Calculated properties

According to PET-OMat-S (machine-learned potential), the neutral yttrium self-interstitial in Y2Pd4ZnSi3 (P-4m2, no. 115) (pure-element reservoirs, 30-atom supercell) has a defect formation enthalpy ΔH_f of 2.97 eV.
According to MACE-MPA-0 (machine-learned potential), a neutral Ir vacancy in Ca2Ir2GeSi (P4mm) (24-atom cell, from the pure elements) has a defect formation enthalpy ΔH_f of 1.86 eV.
At the DFT-PBEsol level, a neutral calcium vacancy defect in CaPdAs2 (P2_1/m, no. 11) (pure-element reservoirs, 32-atom supercell) (remark: doubtful) shows a defect formation enthalpy ΔH_f of 3.47 eV.
At the MACE-MPA-0+D3(BJ) (machine-learned potential) level, a neutral zinc vacancy defect in a sheet of MgZnBi (pure-element reservoirs, 24-atom supercell) shows a defect formation enthalpy ΔH_f of -0.22 eV.